DFT results

Calculations on In4 Ni4 Y3 (Immm) with r2SCAN yield a calculated band gap of 0.00 eV.